DFT results

r2SCAN meta-GGA predicts that Y2Ni3GaGe4 in P-4m2 has a DOS at the Fermi level of 0.35 per eV per atom.

r2SCAN meta-GGA predicts that Y₁₂Co₆Ge in #204 has an electron occupation of the 4d subshell per yttrium atom of 2.1, an occupied Y 4d band centre relative to EF of -1.51 eV, an electron occupation of the 3d subshell per cobalt atom of 7.9, an occupied Co 3d band centre relative to EF of -1.77 eV, an electron occupation of the 4s subshell per germanium atom of 1.5 and an occupied Ge 4s band centre relative to EF of -8.16 eV.